AlGa3In2Sb6 (space group P3m1, #156) (+1.5% shear strain between [1-100] and [11-20]) was studied in DFT (PBE), where its energy relative to the unstrained cell equals 0.461 meV/atom and its shear stress equals 0.348 GPa.
SnGe3Si2N8 (space group Pm, #6) (-1% uniaxial strain along [100]) was studied in MACE-MPA-0 (machine-learned potential), where its energy relative to the unstrained cell equals 0.665 meV/atom and its uniaxial stress, positive in tension equals -1.714 GPa.